r2SCAN+rVV10 run on monoclinic Hf3ScSi4 (Pm, monoclinic) finished: max ν_NQR(⁴⁵Sc) = 0.59 MHz
r2SCAN+rVV10 run on orthorhombic GaPtSc (Pnma, orthorhombic) finished: max ν_NQR(⁴⁵Sc) = 0.89 MHz